Cd/InGaAs2(001) Schottky contact; DFT (r2SCAN); interface energy 0.562 J/m²
LaSi/Ga2AsSb(110) Schottky contact; DFT (r2SCAN); interface energy -0.621 J/m²
Ni2Si/SiGe(110) Schottky contact; DFT (r2SCAN); interface energy 1.22 J/m²
Ru2Si/Si(110) Schottky contact; DFT (r2SCAN); interface energy -0.158 J/m²
Ti5Si3/InAlP2(110) Schottky contact; DFT (r2SCAN); interface energy 0.582 J/m²
Ta/InGaAs2(110) Schottky contact; DFT (r2SCAN); interface energy 0.187 J/m²
YSi/CdZnTe2(110) Schottky contact; DFT (r2SCAN); interface energy -0.0316 J/m²
Pb/ZnSe(001) Schottky contact; DFT (r2SCAN); interface energy 0.332 J/m²
Lu on CdS(000-1); DFT (r2SCAN); interface energy -4.35 J/m²
NiGe/ZnS(001) Schottky contact; DFT (r2SCAN); interface energy 1.37 J/m²
CoSi/Si(100) Schottky contact; DFT (r2SCAN); interface energy 1.53 J/m²
Cu/Ga2AsSb(001) Schottky contact; DFT (r2SCAN); interface energy 0.808 J/m²
Pt/CdZnTe2(001) Schottky contact; DFT (r2SCAN); interface energy 0.349 J/m²
LaSi/InGaAs2(110) Schottky contact; DFT (r2SCAN); interface energy -0.542 J/m²
Mo3Si/InAlP2(001) Schottky contact; DFT (r2SCAN); interface energy 1.15 J/m²
Ti5Si3/GaSb(100) Schottky contact; DFT (r2SCAN); interface energy 1.02 J/m²
CoAl/InGaAs2(001) Schottky contact; DFT (r2SCAN); interface energy 1.33 J/m²
Os/InAlAs2(001) Schottky contact; DFT (r2SCAN); interface energy 1.92 J/m²
Os/CdSe(0001) Schottky contact; DFT (r2SCAN); interface energy 1.70 J/m²
NiSi2 on Ga2AsP(110); DFT (r2SCAN); interface energy 0.975 J/m²
Ir/InAlAs2(110) Schottky contact; DFT (r2SCAN); interface energy 0.925 J/m²
AuAl2/GaP(110) Schottky contact; DFT (r2SCAN); interface energy 1.07 J/m²
Mo/CdTe(001) Schottky contact; DFT (r2SCAN); interface energy 1.59 J/m²
Cd/AlGaAs2(001) Schottky contact; DFT (r2SCAN); interface energy 0.560 J/m²